DFT results

Within rev-vdW-DF2, the band of the bend of SiH bonded to three Si (2 modes per cell) at the reacting site after the step Ge2H6(g) → Ge2H5* + H* (at the two atoms of one dimer (bare Si and bare Si)) on otherwise H-terminated Si(001)-2×1 (2.4 nm² cell) (remark: the product may have lower forms) is found to have an intensity-weighted ⟨ν̃_harm⟩ of 594 cm-1.
Within r2SCAN+rVV10, the band of the Si-O stretch of OH bonded to Si (mixed with the motion of the slab's own bonds; the lower in wavenumber of 2 such; 4 modes per cell) at the reacting site before the step O-H* + O-Ru(C5H5)* → (O)2Ru* + CpH (earlier: RuCp2 binds at O-H and loses Cp as CpH) on a-SiO2 (4.1 OH/nm²) (1.5 nm² cell) (remark: such values missed their lab check in r2SCAN+rVV10; one small patch, and a learned potential made the glass) is found to have an intensity-weighted ⟨ν̃_harm⟩ of 924 cm-1 and a harmonic frequency with H replaced by D of 917 cm-1.
Within rev-vdW-DF2, the band of the bend of OH bonded to two Al (the higher in wavenumber of 2 such; 2 modes per cell) at the reacting site before the step O-SiMe3* + TiCl4 → O-TiCl3* + SiMe3Cl (earlier: SiMe3(NMe2) binds at O-H and loses NMe2 as HNMe2) on hydroxyl-covered (0001) face of alpha-Al2O3 with 15.3 bridged OH groups/nm² (1.4 nm² cell) (remark: such values missed their lab check in r2SCAN+rVV10) is found to have an intensity-weighted ⟨ν̃_harm⟩ of 958 cm-1.
A gain peak (mostly the O-H stretch of hydrogen-bonded OH bonded to two Hf; the 3rd highest in wavenumber of 3 such) in the infrared difference spectrum (after less before, reacting groups only, field normal to the surface, 20 cm-1 line width) of the step O-H* + TiCl4 → O-TiCl3* + HCl on hydroxylated monoclinic HfO2(-111), with 2.3 terminal OH and 2.3 bridging OH per nm² (1.3 nm² cell) was studied in r2SCAN+rVV10 (remark: such values missed their lab check in r2SCAN+rVV10; the product may have lower forms), where its ω_harm equals 3071 cm-1.
A loss peak (mostly the N-H stretch of weakly hydrogen-bonded NH bonded to two Si) in the infrared difference spectrum (after less before, reacting groups only, field normal to the surface, 20 cm-1 line width) of the step N-H* + SiHCl3 → N-SiHCl2* + HCl on β-Si3N4(0001) functionalized with NH2 at 6.0/nm² and NH at 6.0/nm² (1.5 nm² cell) was studied in r2SCAN+rVV10 (remark: such values missed their lab check in r2SCAN+rVV10; the product may have lower forms), where its ω_harm equals 3395 cm-1.
The band of the up-and-down vibration of H bonded to three Ir (one mode per cell) at the reacting site before the step OMe* + H* → MeOH (earlier: MeOH dissociates at a bond to H) on bare Ir(111) (1.0 nm² cell) was studied in r2SCAN+rVV10 (remark: such values missed their lab check in r2SCAN+rVV10), where its ω_harm equals 1161 cm-1 and its harmonic frequency with H replaced by D equals 821 cm-1.
Within PBEsol, the band of the rock of CH3 bonded to Mo and Si (the 3rd highest in wavenumber of 3 such; one mode per cell) at the reacting site after the step SiHMe3 → SiMe3* + H* on bare molybdenum (110) substrate (1.1 nm² cell) (remark: such values missed their lab check in r2SCAN+rVV10; the product may have lower forms) is found to have an ω_harm of 671 cm-1.
Within r2SCAN+rVV10, the band of the Si-H stretch of SiH2 bonded to two O (the higher in wavenumber of 2 such; one mode per cell) at the reacting site after the step O-H* + O-SiH2(NEt2)* → (O)2SiH2* + HNEt2 (earlier: SiH2(NEt2)2 binds at O-H and loses NEt2 as HNEt2) on a-InGaZnO4 (6.9 OH/nm²) (1.2 nm² cell) (remark: such values missed their lab check in r2SCAN+rVV10; one small patch, and a learned potential made the glass; the product may have lower forms) is found to have an ω_harm of 2213 cm-1, an anharmonic vibrational frequency in the Morse approximation of 2135 cm-1 and a harmonic frequency with H replaced by D of 1591 cm-1.
A defect pair of B substituting for Ga and Sc substituting for Ga in alpha-GaN (charge 0, Cs symmetry, local vibrational mode: the 3rd highest of 6, mostly of atoms other than the defect's B, in a phonon gap) was studied in HSE06 at r2SCAN's lattice (remark: its lab check passed, but had no case like this), where its harmonic vibrational wavenumber equals 465 cm-1.
A loss peak (mostly the Ge-H stretch of GeH bonded to three Ge) in the infrared difference spectrum (after less before, reacting groups only, field normal to the surface, 20 cm-1 line width) of the step Ge-H* + Hf(NEtMe)4 → Ge-NEtMe* + HfH(NEtMe)3 on 2×1-reconstructed (100) face of germanium with one hydrogen atom chemisorbed on every dimer atom (1.3 nm² cell) was studied in r2SCAN+rVV10 (remark: the product may have lower forms), where its ω_harm equals 2057 cm-1.
Within PBEsol, the band of the O-H stretch of OH bonded to three La (3 modes per cell) at the reacting site before the step O-H* + HfCl4 → O-HfCl3* + HCl on hydroxylated (0001) surface of hexagonal La2O3 with 10.0 OH groups per square nanometer (1.2 nm² cell) (remark: such values missed their lab check in r2SCAN+rVV10; one of several forms of this termination) is found to have an intensity-weighted ⟨ν̃_harm⟩ of 3717 cm-1.
A vacancy of Si next to interstitial H in 3C-SiC (space group F-43m) (3C polytype, charge -1, C3v symmetry, local vibrational mode: the 2nd highest of 2, a bend or wag of H across its bond to C, 2-fold degenerate) was studied in RPBE at r2SCAN's lattice, where its harmonic vibrational wavenumber equals 1000 cm-1.